| compound | space group | case | theory | calculated energy band gap [eV] |
|---|---|---|---|---|
| In2Mg5 | C2/m | +3% biaxial (100) strain at constant perpendicular cell length | DFT-PBEsol | 0.0 |
| NbSiC2 | P63mc | - | revPBE | 0.0 |
| Tl3SbTe3 | R3m | - | DFT-PBEsol | 0.2 |
| Ni2CuO4 | Fd-3m | - | WC | 0.0 |